First-principles data

formula, case, theory, remark, "restoring force acting on the outgoing fragment, t = 11.8 fs [eV/Å]", "restoring force acting on the outgoing fragment, t = 25.3 fs [eV/Å]", "restoring force acting on the outgoing fragment, t = 38.8 fs [eV/Å]", "restoring force acting on the outgoing fragment, t = 55.3 fs [eV/Å]", "restoring force acting on the outgoing fragment, t = 74.8 fs [eV/Å]", "restoring force acting on the outgoing fragment, t = 98.8 fs [eV/Å]"
"aminated monoclinic HfO2(001), with 3.8 bridging NH2 and 3.8 bridging OH per nm², then modified (added HF: 0.9 per nm²)", "recoil ejection of Hf(NH3) from the surface, 19.27 eV recoil of Hf(NH3) as a whole along the outward surface normal, 5 Hf-O and 1 Hf-F bonds to the surface, Hf 2.72 Å below the highest atom, 1.06 nm² cell, 0 K, single trajectory, departing fragment = kicked atoms plus any ligands still attached, minus any atoms that broke away", r²SCAN molecular dynamics, "may be off, as the trajectory didn't conserve energy well", 5.56, 6.06, 6.71, 5.88, 5.37, 2.20